[rev-vdW-DF2] ordered Sn0.75Ge0.25O (space group #12), at 4.5 GPa: lattice constant a = 22.81 Å, b lattice parameter = 4.473 Å, c = 4.972 Å, crystallographic density Dx = 6.606 g/cm3, average nearest-neighbour interatomic distance = 2.071 Å, distance from germanium to the closest atom in its first coordination shell = 1.912 Å
[DFT (PBEsol)] Na2FI (space group R-3m): average high-frequency dielectric constant = 3.038
[PET-OMAD-S (machine-learned potential)] Mg6LuSc (space group P-6m2), +5.4% shear strain between [11-20] and [0001]: energy difference ΔE with respect to the unstrained lattice = 4.520 meV atom⁻¹, shearing stress = 1.207 GPa
[LDA+SOC] Pt (space group Fm-3m): density of states within about 0.2 eV of the Fermi energy = 1.625 states/eV per atom, mean Fermi velocity ⟨vF⟩ = 3.931 10⁵ m/s
[PET-MAD-S 1.6 (machine-learned potential)] ZrTi4N5 (space group I4/m): mean atomic volume = 10.1 Å³ per atom
[DFT (r2SCAN)] PdSi (palladium silicide) (space group #129): density of states within about 0.2 eV of the Fermi energy = 0.229 states/eV per atom, mean Fermi velocity ⟨vF⟩ = 7.680 10⁵ m/s
[DFT (PBEsol)] LaYHf2O7 (space group Imma), -1% biaxial strain in the (100) plane: mean atomic volume = 13.1 Å³ per atom
[r²SCAN+rVV10] Cd3GeO4 (space group #8): density of states within about 0.2 eV of the Fermi energy = 0.156 states/eV per atom
[DFT (PBE)] Mn2SeTe (space group P3m1) (remark: not the ground state): mean atomic volume = 29.1 Å³ per atom
[PET-OMat-S+D3(BJ) (machine-learned potential)] GaAlAsP (space group #25), at 1.5 GPa: mean atomic volume = 21.1 Å³ per atom
[DFT (LDA)] LaTiO2S (space group P4/mmm), at 2 GPa: density of states within about 0.2 eV of the Fermi energy = 0.357 states/eV per atom
[GFN1-xTB (tight binding)] ordered Sn0.125Ge0.625Si0.25 (space group #156), P3m1 order with 20% unlike pairs: mean atomic volume = 24.5 Å³ per atom